Calculated properties

TlFeHfS3 in Cmcm / r2SCAN / 6s orbital population per Tl atom (occupied states) 1.9 / centre of gravity of the occupied Tl 6s states with respect to the Fermi energy -5.61 eV / 6p orbital population per Tl atom (occupied states) 0.9 / 3d orbital population per Fe atom (occupied states) 6.6 / centre of gravity of the occupied Fe 3d states with respect to the Fermi energy -2.73 eV / 5d orbital population per Hf atom (occupied states) 2.9
cubic CuPt$_4$Se$_8$ in F$\bar{4}$3m / r2SCAN / optical absorption per unit volume of a small spherical particle in water between 400 and 700 nm 13 μm²/μm³ / optical absorption per unit volume of a small spherical particle in water between 700 and 1350 nm 3.2 μm²/μm³
Zr6C3O2 in C2/m / r2SCAN / elastic stiffness constant C$_{11}$ 361 GPa / elastic stiffness constant C$_{12}$ 115 GPa / elastic stiffness constant C$_{13}$ 117 GPa / elastic stiffness constant C$_{22}$ 361 GPa / elastic stiffness constant C$_{23}$ 111 GPa / elastic stiffness constant C$_{33}$ 323 GPa
K2NiF4-type Sr$_2$CoO$_4$ / r2SCAN+U / m(Co) 2.51 μB
cubic Y$_{12}$Co$_6$Cu in Im$\bar{3}$ / r2SCAN / Y 4d contribution to N(E$_F$) in states per eV per Y atom 0.67 / Co 3d contribution to N(E$_F$) in states per eV per Co atom 0.52 / Cu 3d contribution to N(E$_F$) in states per eV per Cu atom 0.042
Ta2VO6 in P42/mnm / r2SCAN+U / average QTAIM charge of Ta 3.03 e / average QTAIM charge of V 1.65 e / average QTAIM charge of O -1.28 e
monoclinic MnSbTe$_2$I in C2/m / r2SCAN+rVV10 / highest spin moment in any atom-centred sphere 4.50 μB
Ba4TeI4 in C2/m / r2SCAN+rVV10 / plasma frequency ω$_p$ 2.37 eV / v$_F$,rms 4.60 ×10⁵ m/s / figure of merit ρ$_{0λ}$ 42.8 ×10⁻¹⁶ Ω m² / lowest Drude plasma frequency 1.54 eV / largest principal value of ω$_p$ 2.90 eV / figure of merit ρλ along the optimal transport axis 28.9 ×10⁻¹⁶ Ω m²